| compound | space group | functional | α_a (300 K) [10⁻⁶/K] | axial thermal expansivity (1/b)(db/dT) at room temperature [10⁻⁶/K] | coefficient of thermal expansion (CTE) in the c direction at room temperature [10⁻⁶/K] | measured |
|---|---|---|---|---|---|---|
| La2Zn6Ge3 (lanthanum zinc germanide) | P-62m | r²SCAN | 15.1 | 15.1 | 19.6 | - |
| Pt2Te3 | R-3m | r2SCAN+rVV10 | 6.4 | 6.4 | 17.9 | - |
| ordered Sc1.5In0.5N | P6_3/mmc | r²SCAN | 8.9 | 8.9 | 7.5 | - |
| Ba2SrTeO6 | R-3 | r²SCAN | -0.7 | -0.7 | 30.0 | - |
| AgInSe2 (silver indium selenide) | R-3m | r²SCAN | 17.4 | 17.4 | 34.0 | AgInSe2 (chalcopyrite, I-42d): linear thermal expansion coefficient -0.5 10⁻⁶/K (301 K, average over axes, X-ray powder diffraction), linear thermal expansion coefficient 4.73 10⁻⁶/K (along c, 301 K, X-ray powder diffraction) |
| γ-MoNi3 | - | r²SCAN | 8.2 | 11.3 | 6.7 | - |
| HfAl4C4 (hafnium aluminum carbide) | P-3m1 | r²SCAN | 4.7 | 4.7 | 8.1 | - |
| CuAu-ordered CuInS2 | P-4m2 | r²SCAN | 9.0 | 9.0 | 9.0 | - |
| Ga2GeSe | I-42d | r²SCAN | 8.9 | 8.9 | 8.9 | - |
| LaCrOS2 | Pnma | r²SCAN | 9.4 | 9.3 | 10.6 | - |
| Mn7Pd9 intermetallic | I4/mmm | r²SCAN | 16.7 | 16.7 | 5.0 | - |
| theta-Al2O3 | C2/m | r²SCAN | 3.3 | 5.6 | 4.7 | Al2O3 (corundum (α), R-3c): linear thermal expansion coefficient 8.3 10⁻⁶/K (along c, 296 to 2298 K); Al2O3 (sapphire, R-3c): linear thermal expansion coefficient 7.7 10⁻⁶/K (single crystal, in the basal plane, 293 to 773 K) |
| Mn3Al9Si (manganese aluminum silicide) | P6_3/mmc | r²SCAN | 11.1 | 11.1 | 13.7 | - |
| Ca2Si5N8 | Cc | r²SCAN | 2.7 | 2.1 | 2.7 | - |
| MgMoN2 | P63/mmc | r²SCAN | 5.3 | 5.3 | 6.1 | - |
| stannite Cu2ZnSiTe4 | - | r2SCAN+rVV10 | 8.4 | 8.4 | 10.5 | - |
| Cr5B3 (chromium boride) | I4/mcm | r²SCAN | 4.8 | 4.8 | 8.3 | linear thermal expansion coefficient 13.7 10⁻⁶/K (300 to 1300 K), linear thermal expansion coefficient 13.7 10⁻⁶/K (Cr5B3 type) |
| Ba3W2O9 (barium tungsten oxide) | R-3c | r²SCAN | 14.2 | 14.2 | 28.0 | - |
| Nb5Ge3 (niobium germanide) | I4/mcm | r²SCAN | 6.3 | 6.3 | 10.6 | - |
| hexagonal perovskite Ba5Ta4O15 | - | r²SCAN | 10.1 | 10.1 | 12.1 | - |
| Mg3BN3 | P4/mmm | r²SCAN | 15.2 | 15.2 | 4.1 | - |
| ordered Ga0.5Al1.5O3 | P-1 | r²SCAN | 5.1 | 6.0 | 3.2 | - |
| ordered Mg0.5Hg0.5S | P3m1 | r²SCAN | 5.2 | 5.2 | 3.0 | - |
| V5Sb4 (vanadium antimonide) | I4/m | r²SCAN | 7.7 | 7.7 | 18.7 | - |
| beta-V3S | - | r²SCAN | 6.7 | 6.7 | 11.1 | - |
| wurtzite ZnTe | P6_3mc | r2SCAN+rVV10 | 8.2 | 8.2 | 8.1 | ZnTe (F-43m): linear thermal expansion coefficient 8.2 10⁻⁶/K (300 K); ZnTe (sphalerite, F-43m): linear thermal expansion coefficient 8.19 10⁻⁶/K (300 K) |
| β-Sr2SiO4 | - | r²SCAN | 4.8 | 10.2 | 27.0 | - |
| Ta2GaC MAX phase | P6_3/mmc | r²SCAN | 7.0 | 7.0 | 6.3 | - |
| LaYO2(O2) | Cm | r²SCAN | 7.6 | 6.3 | 14.3 | - |
| Hf5Ge3 (hafnium germanide) | P6_3/mcm | r²SCAN | 5.6 | 5.6 | 12.3 | - |
| CdI2-type HfS2 | - | r2SCAN+rVV10 | 8.8 | 8.8 | 18.8 | - |
| Sr2Zr7O16 (strontium zirconium oxide) | R-3 | r²SCAN | 7.4 | 7.4 | 7.4 | - |